First-principles data

- amorphous multicomponent oxide with In, Ga and Zn cations in a mole ratio of 2:1:2, Ga atom (bonded to 5 O; 3.61 Å from the defect) at an O vacancy (charge 0; the missing O was bonded to 1 In, 1 Ga and 1 Zn; nearest metals Ga at 1.6 Å, Zn at 1.6 Å, In at 2.0 Å, In at 3.5 Å and Ga at 3.6 Å): HSE06 on r2SCAN geometries (remark: such values missed their lab check; a learned potential made the glass) quadrupole coupling C_Q of ⁷¹Ga 13.2 MHz
- interstitial O in amorphous In-Ga-Zn-O with an In:Ga:Zn atomic ratio of 2:1:1, at a site where it rests at charge 0 as a peroxide ion, with O bonded to In at 2.18 Å, Ga at 2.19 Å, In at 2.24 Å, and O bonded to In at 2.11 Å: HSE06 (remark: a learned potential made the glass; not checked against measurements, and a related check on crystals missed; one site in one model) transition level above valence band (0/-2) 1.51 eV
- wz-AlN:Sc (16.7 at.% of cations) with Sc in unbroken [0001] columns, mechanically free, Al₄₀Sc₈N₄₈ cell, lowest of the unconstrained pathways found for reversing the polarization of 48 formula units: r2SCAN+rVV10 volume per cation site (at the transition state) 22.17 Å³, c/a ratio (at the transition state) 1.566, theoretical band gap (at the transition state) 3.44 eV
- In in place of Li at the 180° domain wall on (11-20) in R3c LiNbO3, the Y wall, charge +2, defect at (0.25, 0.25, 0.25) of the non-polar parent's rhombohedral cell, one defect per 82 Å² of wall: HSE06 on r2SCAN+rVV10 geometries (remark: not checked against measurements) barrier for the same area of wall without the defect 0.219 eV
- one Ni atom on free-standing monolayer 1T-PtS2 with two S vacancies, one in each face and as close as they can be: RPBE on r2SCAN+rVV10 geometries (remark: the same calculation in r2SCAN+rVV10 missed its lab check; the empty opening is metastable) binding energy (at its deepest site, against the free atom, positive if bound) 3.67 eV, energy relative to the free atom (at the transition state for passing through) -2.59 eV, energy relative to an adatom on the pristine sheet (at its deepest site) -1.23 eV, energy relative to an adatom on the pristine sheet (at the transition state for passing through) -0.14 eV
- amorphous In-Ga-Zn oxide (In:Ga:Zn = 4:1:1), O atom (bonded to 2 In and 1 Ga; 2.97 Å from the defect) at interstitial H (charge -1; as H on metal; nearest metals In at 1.9 Å, Zn at 2.0 Å, In at 2.0 Å, Ga at 3.2 Å and In at 3.5 Å): HSE06 on r2SCAN geometries (remark: such values missed their lab check; a learned potential made the glass; usually not the lowest form at this charge) quadrupole coupling C_Q of ¹⁷O 6.01 MHz
- NiCl2(10-14) with one added NiCl2 unit, reaction Ni* + 2 Cl* + 2 pyridine(g) → NiCl2(py)2(g) (py = pyridine) at the added Ni atom (originally bonded to 4 Cl), 1.44 nm² cell: ωB97M-V//r2SCAN+rVV10 (remark: not checked against measurements; a structure isn't fully relaxed; another spin state is close in energy) overall reaction energy per atom removed -1.18 eV
- H_i in a-InGaZnO₄ (quench rate 3 K/ps), S2 (168-atom structural model): DD-PBE0 + transition-state theory with r2SCAN prefactors (remark: a learned potential made the glass; the activation energy is too high, to judge by measurements) activation energy of the defect's diffusivity (charge +1, 100 to 400 °C) 1.35 eV, log10 of the diffusivity's Arrhenius prefactor in cm²/s (charge +1, 100 to 400 °C) -0.9